First-principles data

Q: What does HSE06 give for MgHg3Te4 (P-43m)?
A: The hole Fermi surface complexity factor (HSE06) is 1.9, the HSE06 hole effective mass along the lightest direction is 0.51 m₀, the maximum effective mass of holes over all directions with the HSE06 hybrid functional is 0.51 m₀, the minimum vertical separation between the two highest valence bands near the VBM (HSE06) is 0.00 eV, the assured HSE06 complexity factor for holes is 1.9 and the assured HSE06 hole DOS effective mass is 0.77 m₀.

Task: estimate the r2SCAN+rVV10 result for the (101) surface of SiCl₂ (silicon dichloride) (No. 62).
Answer: E_surf 0.1 J m⁻²